Calculated properties

## YCu2(112) surface (Imma, No. 74)
r²SCAN results
work function: 3.55 eV